SrIn3 (space group #221)
functional: WC
remark: without LO-TO splitting
ω_max(Γ): 141 cm⁻¹

Co4Pd5PtNi2 (space group #1), P1 order with 40% unlike pairs
functional: r2SCAN+rVV10
electronic DOS in a window of about ±0.4 eV centered on the Fermi energy: 0.862 states/eV per atom
spin polarization ratio near the Fermi energy: -64.87 %
highest spin magnetic moment among all atomic sites: 2.177 Bohr magnetons

ordered TiCo2Ga0.5Al0.5 (space group #123)
functional: DFT-r2SCAN
reflectance R at λ = 589 nm: 52.20 %
refractive index at 193 nm: 1.504

Ti3NbCu2 (space group #123), +1.2% biaxial strain in the (100) plane
functional: DFT-PBEsol
lattice parameter c: 9.078 angstrom
ρ: 6.755 g cm⁻³
average nearest-neighbor distance ⟨dNN⟩: 2.672 angstrom
min. Ti–1NN distance: 2.643 angstrom
maximum first-shell bond length around titanium: 3.197 angstrom
out-of-plane strain ε⊥ for the (100) orientation: -2.475 %